## Si dangling bond back-bonded to two N and one O near the Si4O5N2/Si(001) interface, depth in a-Si4O5N2 = 4.1 Å, relative to interface 1
HSE06 results
remark: one site in one model; one charge is only metastable; this method missed its lab check
0/-1 trap level above the valence band edge of amorphous Si4O5N2: 3.67 eV
E_CBM(a-Si4O5N2) − ε(0/-1): 2.33 eV